Simulation summary

DFT-HSE06 run on ordered Ge0.25Si0.75 (P-4m2), platinum at an interstitial site, ordered phase of the alloy (remark: this charge state isn't settled) finished: minimum Pt–Si interatomic distance in charge state +1 = 2.34 angstrom, minimum Pt–Si interatomic distance in charge state 0 = 2.35 angstrom